Computed values

a-InGaZnO (In:Ga:Zn = 2:1:2), Zn atom (bonded to 5 O at 1.98 to 2.25 Å), no defects, quench #6 by LAK on r2SCAN geometries (remark: such values missed their lab check; a learned potential made the glass) => nuclear quadrupole coupling constant C_Q of ⁶⁷Zn 15.2 MHz